DFT results

Within optB88-vdW, Ru<sub>3</sub>Ba<sub>2</sub>O<sub>8</sub> (C2/m) is found to have a density of states N(E) averaged over approximately E<sub>F</sub> ± 0.4 eV of 0.679 states/eV per atom.

Within SCAN+rVV10, TcTlCsFCl<sub>5</sub> (P4<sub>2</sub>mc) is found to have a density of states N(E) averaged over approximately E<sub>F</sub> ± 0.4 eV of 0.873 states/eV per atom.